DFT results

At the PBEsol ΔSCF on r²SCAN+rVV10 geometries level, a surface W atom (bonded to H and 10 W, and to Si of the adsorbate; level with the adsorbate-free surface's top heavy atom) beside reacted SiH2I2 (split into SiH2 (on W) and 2 × I (on W)) on clean W(110) surface (surface coverage 0.88 nm⁻²) (remark: its lab check passed, but had no case like this; other products may be lower) shows a core-level W 4f7/2 binding energy (from the Fermi level, calibrated to one measured line) of 31.09 eV and a core-level W 4f7/2 binding-energy shift (relative to the substrate's own line) of -0.30 eV.